Computed values

* CeMgZr3N6 (P21/m): r²SCAN density 6.28 g/cm³, energy above competing phases 27 meV/atom, cohesive energy 6.37 eV/atom
* ZrGa(001) (I41/amd), sites: 1: RPA, on RPBE's structures adsorption energy of H in the RPA -0.47 eV, adsorption energy of N in the RPA -0.86 eV, adsorption energy of H less that of N in the RPA 0.39 eV
* HfTa2C3 (Immm): r²SCAN net moment 0.00 μB per atom
* Sc2GeO5 (C2/c): HSE calculated band gap 6.21 eV
* VTc2Sb(331) (Fm-3m): r2SCAN+rVV10 work function 4.11 eV
* Cu3HfS4 (Amm2): r²SCAN net moment 0.00 μB per atom
* Mg2BiI (I-42d): HSE calculated least direct gap 1.66 eV
* PdSn2 (Fm-3m), neutral vacancy on the Pd sublattice: r²SCAN change of the net moment by a vacancy 0.00 μB
* Nb2CoAl3 (Pmna): r²SCAN shear modulus 117 GPa, Young's modulus 284 GPa
* Hg3Ge17 (Fd-3m): r2SCAN+rVV10 net moment 0.00 μB per atom
* Tm3B5O12 (Pmna): r²SCAN bulk modulus 213 GPa
* LiMgFeCr2VO8 (C2/m): r²SCAN energy of formation -2.41 eV per atom
* Rb2HgH4 (Pnma), (001) surface: r²SCAN surface energy 0.19 J/m²
* Mn5FeCo6 (Cmmm), (110) surface: r²SCAN work function 4.02 eV
* Li11Ga4C24 (P-3m1): r2SCAN+rVV10 bulk modulus 109 GPa
* Cu2TiSi4O12 (C2/m): r2SCAN+U+rVV10 largest atomic moment 0.69 μB, magnetisation 0.00 T, lead of parallel spins over the best other order -1 meV per magnetic atom
* NbV3C2 (Imma): r²SCAN density 6.30 g/cm³, energy above competing phases 101 meV/atom, cohesive energy 6.42 eV/atom, states at Fermi level 0.65 per eV per atom
* Pd5PtSnSi2 (P212121): r²SCAN energy of formation -0.63 eV per atom
* Li2NdCuOSeS (Pmmn): r2SCAN+rVV10 energy of formation -1.86 eV per atom
* ScAlTeO6 (P42nm): r2SCAN+rVV10 net moment 0.00 μB per atom
* GaSn2Sb(001) (I-42d): RPBE (remark: on the Sn side of (001), C next to Sn, O to Ga and Sn) barrier to splitting gaseous CO2 in RPBE 1.28 eV, energy of CO2's fragments side by side in RPBE 0.96 eV, transition-state energy for splitting CO2 in RPBE 1.27 eV
* MgAu2HfO4 (C2/c): r²SCAN calculated least direct gap 2.05 eV
* MnScN (P4/nmm), double counting: fixed, kelvin: 600: r2SCAN+DMFT at 600 K with a fixed double counting magnetic ions' share of the states at the poorer edge of the gap by DMFT, taken as 0 if there is no gap or a wide band sets it 0.00 %
* ZnScGaTiO6 (P21/m): r²SCAN volume 11.6 Å³ per atom
* CuGePSe (Pca21): r²SCAN shear modulus 41 GPa, Young's modulus 105 GPa
* NiTe3 (P2/m): r2SCAN+rVV10 energy of formation -0.14 eV per atom
* Nd2Sc13Hf15N30 (C2/m): r²SCAN shear modulus 172 GPa, Young's modulus 416 GPa
* BiSb3O6 (P4332): HSE calculated least direct gap 3.78 eV
* Fe3CoAl4 (P4/mmm): r2SCAN, from the Fermi surface mean plasma frequency 2.74 eV
* Ga2Nb3O8 (P63mc): r²SCAN volume 11.3 Å³ per atom
* KWO3 (P63/mmc): r2SCAN+rVV10 bulk modulus 163 GPa
* Zn4Ta2O9(0001) (P-3c1), against: CdTe: HSE06, as a correction to r2SCAN+rVV10 ionisation energy by HSE06 7.02 eV, electron affinity by HSE06 2.26 eV